Computed values

According to evGW0, Na3SbO4 (space group P2/c) has a calculated VBM–CBM gap of 5.64 eV. At the evGW0 level, Ca2Al2O5 (space group Ima2) shows a calculated VBM–CBM gap of 6.70 eV. According to HSE06 hybrid DFT, monoclinic Ca2Ti3O8 (space group C2/m) has a calculated VBM–CBM gap of 4.42 eV. According to G0W0 with spin-orbit coupling, chalcopyrite BeSnP2 has a calculated VBM–CBM gap of 1.79 eV. According to HSE06 hybrid DFT, monoclinic Na3YCl6 (space group P21/c) has a calculated VBM–CBM gap of 6.66 eV. At the r2SCAN meta-GGA level, NaAl3Si3O11 (space group P21/c) shows a calculated VBM–CBM gap of 4.13 eV. According to HSE06 hybrid DFT, SrCa(CO3)2 (space group Pmc21) has a calculated VBM–CBM gap of 6.79 eV. At the HSE06 hybrid DFT level, CdInAsS (space group R3m) shows a calculated VBM–CBM gap of 0.92 eV.